First-principles data

When Li in solid solution in tantalum heminitride (space group P-31m) (rich limits from the elemental reference phases or the onset of spontaneous vacancy formation, neglecting secondary compound phases) is calculated with optB86b-vdW on r2SCAN geometries (remark: the same calculation in r2SCAN missed its lab check), the activation energy for Ta-vacancy-mediated diffusion at equilibrium under Ta-rich conditions, referenced to the most stable site is 5.87 eV and the equilibrium activation energy Q for diffusion via Ta vacancies in the N-rich limit, measured from its lowest-energy site is 4.32 eV.